First-principles data

According to HSE, the (100) facet of KHg2AlS4 [I222, no. 23] (12.8 Å film) has an electron affinity of 3.63 eV.
According to HISS, the (11-20) facet of Li4SrAs2 [R-3m, no. 166] (4.4 Å film) has an electron affinity of 2.06 eV.
According to DFT-LDA, the (001) facet of Mg2BN2Br [C2/c, no. 15] (12.2 Å film) has an electron affinity of 2.98 eV.
At the r2SCAN+rVV10+SOC level, a sheet of MoSeTe [Imm2] (1 layer) shows an electron affinity of 3.98 eV.